compound, space group, system, functional, remark, result
Si–O bond cleavage of Si(CH2CH2CF3)(CH3)2–OSiH3 by H3PO4 in aqueous solution (cluster model of a silylated oxide or low-k dielectric film), -, "explicit solvation by 3 extra waters, 1 molar etchant, direct channel, not via an adduct", B3LYP-D4/C-PCM, this method missed its lab check, free-energy increase ΔG at 25 °C between the two states identified by ωB97M-V as setting the barrier 111.7 kJ mol⁻¹
amorphous In-Ga-O with In:Ga = 1:2, -, "O atom (bonded to 3 In and 1 Ga; 3.75 Å from the defect) at an O vacancy (charge +2; the missing O was bonded to 2 In and 1 Ga; nearest metals Ga at 2.0 Å, In at 2.1 Å, In at 2.5 Å, In at 3.0 Å and In at 3.2 Å)", r2SCAN meta-GGA, "such values missed their lab check; a learned potential made the glass; the sign means little, as η is near 1", ¹⁷O quadrupole coupling C_Q (eQV_zz/h) 5.20 MHz; ηQ 0.91
hydroxylated (111)-oriented MgO slab with 13.1 bridged OH groups per nm², -, "surface Mg atom (bonded to 5 O; 1.1 Å below the adsorbate-free surface's top heavy atom) beside intact adsorbed SiH2Cl2, adsorbate coverage of 1.09 per nm²", PBEsol ΔSCF on r²SCAN+rVV10 geometries, "its lab check passed, but had no case like this; its calibration, in a metal, may not carry over; at best metastable, as a reacted form is lower; a bond of the surface opens", binding energy Eb of the magnesium 2p3/2 level with respect to the vacuum level of the surface without adsorbates (calibrated to one measured line) 51.71 eV
HCl-induced splitting of GaCl2(H2O)-SbH2 (GaSb model cluster) at its Ga–Sb bond under aqueous conditions, -, "extra explicit H2O: 3, etchant: 1 mol/L, preassociated, pathway: metal binds incoming ligand first", ωB97M-V/SMD//B3LYP-D4, this method missed its lab check; the vibrations don't confirm a saddle; includes the metal's uptake of water; the metal may hold too few waters, "G_rel of the 3rd TS (Ga-Sb bond-breaking step, T = 25 °C, zero at isolated reactants) 29.9 kJ mol⁻¹"
"α-AlF3(01-12), 5c site", -, "reaction Al(SCH3)2* + F* + CH3SH(g) → Al(SCH3)3* + HF(g) at a top Al atom (originally bonded to 5 F), 1.92 nm² slab cell", r²SCAN+rVV10, not checked against measurements; a state may be metastable, energy change on ligand uptake 2.10 eV
the reaction MoBr4* → MoBr3* + Br* on Mo(110) precovered with 7.1 CH3 per nm², -, 1.12 nm² cell, optB88-vdW//rev-vdW-DF2, the same calculation in rev-vdW-DF2 missed its lab check on clean surfaces' barriers; the clean surface's value is doubtful, "transition-state energy relative to that on the clean surface, both referenced to the gas phase 5.22 eV"
"nitrogen on oxygen's site with extra fluorine near the interface of amorphous SiO2 on amorphous InGaZnO4, model 2", -, "depth in a-InGaZnO4 = 1.5 Å, relative to interface 1", HSE06 hybrid DFT, one site in one model; the defect moves or rebonds away from this site; its depth differs with its charge; this method missed its lab check, "a_iso (14N, atom with the most spin, q = +3) 45.3 MHz"
orthorhombic Si2N2O, "Cmc21, no. 36", "Pt_i diffusion, path: the lowest for long-range travel along one line, charge 0", r2SCAN meta-GGA, a rival form or path lies close; not checked against measurements, migration volume ΔVm = ∂Em/∂P 2.1 Å^3; strain derivative of the migration barrier for biaxial strain in the (001) plane (tensile positive) -36 meV/%; strain coefficient of the migration energy under uniaxial tension along [100] 15 meV/%
polar orthorhombic HfO2, "Pca21, no. 29", "nitrogen at the oxygen position next to yttrium at the hafnium position, global-minimum configuration found for each charge state", HSE06 hybrid DFT, the supercell may bias an open shell's anisotropy; not checked against measurements, "lowest principal value of the elastic dipole tensor for q = +1, EF = E_VBM (positive = expansive) 8.5 eV; intermediate principal value of the elastic dipole tensor (positive = expansive) for charge state +1, Fermi level at the VBM 16.4 eV; highest elastic dipole principal value for the defect with charge +1, Fermi level at the top of the valence band (expansion positive) 24.6 eV"
cubic Rh, "Fm-3m, no. 225", substitutional calcium dopant, RPBE on r²SCAN geometries, not checked against measurements, E_sol(Ca) vs. bulk Ca 0.56 eV
a-InGaZnO4 cooled at a rate of 3 × 10¹² K/s, -, "O atom (neighbours Ga at 1.90 Å (which has 4 O), Ga at 1.98 Å (5 O), In at 2.20 Å (5 O), In at 2.23 Å (5 O); 2.24 Å from the defect) at an O vacancy (charge +2; the missing O was bonded to 3 In; nearest metals In at 1.9 Å, In at 2.3 Å, In at 2.3 Å, Ga at 3.0 Å and Ga at 3.5 Å), 1 eV broadening, energies calibrated against the measured ZnO peak", r²SCAN with half a core hole, such values missed their lab check; a learned potential made the glass, onset energy of the oxygen K-edge NEXAFS spectrum at the 0.25 Mb level 532.47 eV; centroid energy of the O K-edge absorption spectrum between 528 and 548 eV 538.89 eV; O K-edge NEXAFS peak position (1st of 2) 535.2 eV; absorption peak position E_peak at the O K edge (peak 2 of 2) 538.1 eV
amorphous form of In2O3, -, "In atom (bonded to 4 O; to 5 O without the defect; 3.34 Å from the defect) at two interstitial H from a split H2 (charge 0; as one H on metal and a hydroxyl; the metals nearest to either H are In at 1.7 Å, In at 2.7 Å, In at 2.8 Å, In at 2.9 Å and In at 3.2 Å)", r2SCAN meta-GGA, "such values missed their lab check, which had only other elements; a learned potential made the glass; includes a lasting rearrangement of the glass", ¹¹⁵In nuclear quadrupole coupling constant (C_Q) 293 MHz; ηQ 0.81
pseudomorphic Al0.25Ga0.75N layer on a GaN(0001) substrate, -, Ga atom (bonded to 1 H at 1.68 Å and 3 N at 1.91 to 1.93 Å; bonded to the added H; 0.9 Å into the GaN from the interface at the Ga face (0001) of GaN) at an N vacancy with added H (charge 0; 0.9 Å into the GaN from the interface at the Ga face (0001) of GaN) in a stack, HSE06 ΔSCF, atoms' shifts narrowly missed their lab check; one small model of the interface; the alloy is an ordered stand-in, XPS binding-energy shift of Ga 2p from the same atom's defect-free value 0.36 eV
Ga vacancy point defect near the junction of GaN(0001) and Al0.5Ga0.5N lattice-coherent with it in the plane, -, "distance 1.6 Å into the Al0.5Ga0.5N from interface 1, Ga-face GaN(0001) against Al0.5Ga0.5N, site coordinated by 4 N", r2SCAN meta-GGA, one site in one model; one charge is only metastable; the defect moves or rebonds away from this site; a broken-symmetry spin state; the same calculation in HSE06 missed its lab check, energy of the +2/+1 transition level relative to the valence-band edge of GaN -0.38 eV
α-quartz SiO2, "P3221, no. 154", "germanium at the silicon position next to nitrogen at the oxygen position, global-minimum configuration found for each charge state", HSE06 hybrid DFT, not checked against measurements, "(0/−) CTL above the VBM 3.60 eV; dε(0/-1)/dP, referenced to the VBM 17 meV/GPa; pressure coefficient of EC − ε(0/-1) 88 meV/GPa"
amorphous Ga-Zn-O with Ga:Zn = 1:5, -, "Zn atom (bonded to 4 O at 1.92 to 2.01 Å), no defects, quench #5", HSE06 on r²SCAN geometries, such values missed their lab check; a learned potential made the glass, QCC C_Q for Zn-67 11.6 MHz
Te-site CH3 substitutional in a freestanding trigonal-prismatic (2H) MoTe2 monolayer, -, -, rev-vdW-DF2, the same atoms are lower as another defect; not checked against measurements, "formation energy when neutral (from graphite, H2 gas and solid Te) 2.15 eV"
ZB GaN containing 4.17% beryllium and 4.17% silicon (cation basis), -, "stress-free, Ga44Be2Si2N48 SQS supercell, one configuration", HSE06 on r²SCAN+rVV10 geometries, not checked against measurements, "highest occupied level relative to that of the wurtzite phase, aligned at the anions 0.01 eV; CBM offset from the wurtzite phase with alignment at the anions -0.21 eV"
the gas-phase protolysis ReF6 + (CH3)3CNH2 → Re((CH3)3CNH)F5 + HF, -, -, ωB97M-V//ωB97X-D3(BJ), this method missed its lab check on transition metals' reaction enthalpies; strong spin-orbit coupling is left out, "enthalpy of reaction at 298 K -54.2 kJ mol⁻¹; ΔrG(100 °C, 1 bar) -43.8 kJ mol⁻¹; ΔrG(200 °C, 1 bar) -40.7 kJ mol⁻¹; ΔrG(300 °C, 1 bar) -37.7 kJ mol⁻¹; ΔrG(400 °C, 1 bar) -34.7 kJ mol⁻¹"
a shorted capacitor of wurtzite Al0.75Y0.25N (0001) between Mo(110) electrodes, -, "8 cation planes thick, ordered alloy with zigzag chains of the rarer cation, bcc Mo strained to fit the film, single domain, at the interface that the polarization points away from", r²SCAN+rVV10, not checked against measurements; the electrode is strained by up to 5.1%; an interface reacted, height of the first electrode layer above the film's outermost cations 2.62 angstrom; first-layer buckling of the electrode 0.52 angstrom; σ_Bader (electrode half next to the interface) 3.44 e/nm²; ⟨q_Bader⟩ of the film's outermost N atoms -2.04 e; maximum N–cation rumpling at the film's termination (positive for N outward) 0.86 angstrom
Si4O5N2/Si(001), -, Si atom (bonded to 4 O at 1.62 to 1.63 Å; 1.8 Å from the defect's centre; 4.2 Å into the amorphous Si4O5N2 from the interface) at an N vacancy (charge 0; spin moment 1 μB; 3.0 Å into the amorphous Si4O5N2 from the interface) in a stack, r²SCAN ΔSCF on HSE06 geometries, atoms' shifts narrowly missed their lab check; one small model of the interface; the mean of any spin-split line; atoms move off their sites; the frozen core made Si's shifts 12% too large in test molecules; includes this model's interface dipole, Si 2p CLS vs. the average BE inside defect-free Si 3.67 eV
cubic C, "Fd-3m, no. 227", "silicon impurity on a carbon site at a pure-edge Lomer dislocation, Burgers vector 1/2⟨110⟩, line along ⟨110⟩, glide plane (001), core structure: 5/7 ring, one defect per 10.1 Å of line", HSE06 on r²SCAN geometries, not checked against measurements; the crystal between the cell's cores is strongly sheared, "stable q (core site, EF − EV = Eg/2) 0.00 e; equilibrium charge state q in the bulk for EF = E_VBM + Eg/2 0.00 e"
free-standing wurtzite (P6_3mc) ZnO(10-10) slab with 6 cation layers, -, "2×1 cell, bare, 1 Be_Zn per 34 Å² cell, dopants in the outermost cation layer", LDA on r²SCAN+rVV10 geometries, not checked against measurements, solution energy (taking up wurtzite BeO and giving off wurtzite ZnO) 0.322 eV per Be; dopant-induced shift in the vacuum-level step ΔE_vac (dopant side minus far side) -0.10 eV
interstitial hydrogen close to the interface between SiO2 and GaN(1-100), -, "3.3 Å into the amorphous SiO2 from interface 1, bonded to 1 O at charge +1, bonded to 1 Si at charge -1, Fermi level at the VBM of GaN, against H2 molecules", HISS, one site in one model; not checked against measurements, "ΔEf, charge state 0 2.39 eV; ΔEf, charge state -1 4.43 eV"
C-type Sc2O3, -, "aluminum at the scandium position, Sc sublattice position coordinated by 6 O atoms, mean separation 2.12 Å, total spin magnetization 0 μB (charge state 0), 1 μB (charge state -1)", HISS, "from an extrapolated curve; such barriers missed their lab check, and real ones can be far lower", "classical e⁻ capture barrier (CCD curve crossing, q_initial = 0) 0.20 eV; non-radiative electron-capture barrier by Marcus theory, starting from charge state 0 0.21 eV"
"NH2/H-terminated AlN(10-10) (one NH2 on each surface Al, one H on each surface N)", -, "band of the free N-H stretch of hydrogen-bonded NH2 bonded to Al (one mode per cell) at the reacting site before the step N-H* + N-Hf(NH2)3* → (N)2Hf(NH2)2* + NH3 (earlier: HfCl4 binds at N-H and loses Cl as HCl, then NH3 replaces the grafted group's Cl with NH2, releasing HCl (three times)), 0.9 nm² per periodic cell", r²SCAN+rVV10, -, average interatomic distance in the bonds that stretch 1.010 angstrom; Cartesian force constant of the bonded pair projected onto the bond axis 42.3 eV/Å²
amorphous 2:3:1 indium-gallium-zinc oxide, -, "Zn atom (bonded to 4 O at 1.94 to 2.12 Å), no defects, quench #3", HSE06 on r²SCAN geometries, such values missed their lab check; a learned potential made the glass, QCC C_Q for Zn-67 22.0 MHz
cubic Fe, "Im-3m, no. 229", "Ni solute substituting for Fe at the edge dislocation with Burgers vector 1/2⟨111⟩, Burgers vector b = 1/2⟨111⟩, ξ = ⟨112⟩, glide on (110), linear defect density of 1 per 7.0 Å", RPBE, the same calculation in r2SCAN missed its lab check; functionals differ widely in iron, binding energy to the dislocation (positive = attractive) 0.14 eV
α-Al2O3, R-3c, "Si on Al's site next to interstitial O, charge +1, C1 symmetry, atom: the defect's O, with 1 O, 1 Si and 1 Al as neighbours", r2SCAN meta-GGA, -, Einstein frequency along the stiffest axis (all other atoms fixed) 924 cm⁻¹; single-atom vibrational frequency along the axis of intermediate stiffness with all other atoms frozen 643 cm⁻¹; single-atom vibrational frequency in the softest direction with all other atoms frozen 326 cm⁻¹
isolated N adatom on W(100), -, -, r²SCAN+rVV10, the slab's magnetism may be an artefact, "d(ad–W), shortest, most stable site 2.17 angstrom; perpendicular height over the clean surface's highest atom, in the most favorable site 0.56 angstrom; Bader charge at the most stable site -1.52 e; adatom spin moment magnitude (Hirshfeld) at the preferred adsorption site 0.00 Bohr magnetons"
3C-SiC, -, "nickel at the silicon position, 3C polytype, charge -1, spin 3/2, about Td symmetry, nucleus: C with 4 Si at 1.88 to 1.90 Å, 4.76 Å from the atom with the most spin, mean of 12 alike", HSE06 hybrid DFT, -, smallest-magnitude principal value of the ¹³C hyperfine tensor 2.75 MHz; ¹³C hyperfine tensor eigenvalue with the second-largest absolute value 2.76 MHz; A(¹³C) principal value (largest in magnitude) 4.87 MHz; core-polarization contribution to the ¹³C isotropic hyperfine coupling constant -0.58 MHz
zinc-blende AlAs, "F-43m, no. 216", "germanium at the aluminum position, total spin moment of 0 μB in the +1 charge state and 1 μB in the 0 charge state", HSE06 hybrid DFT, such energies were too low in their lab check, vertical optical transition energy for electron ionization at q = 0 0.43 eV; vertical emission energy for radiative hole capture at charge state 0 1.65 eV; vertical photoionisation energy for hole release from charge state +1 2.06 eV